Compound  Case  Functional  Remark  Transition-state energy relative to that on the clean surface, both referenced to the gas phase [eV]
surface Ni(CO)4 splitting into Ni(CO)3 and CO, all adsorbed, on Ni/Si-terminated NiSi(111) precovered with 2.6 N(CH3)2 per nm²  simulation cell of 1.16 nm² in the surface plane  RPBE//rev-vdW-DF2  the layer rearranges into a higher form than its reference, and a lower one may exist; it binds differently on the clean surface; the clean surface's value is doubtful  1.40